Computed values

At the HSE06 level, Pt on Al's site in AlSb in F-43m shows a d_min(Pt–Sb), q = -3 of 2.56 Å and a displacement of Pt from the lattice site in charge state -3 of 0.02 Å.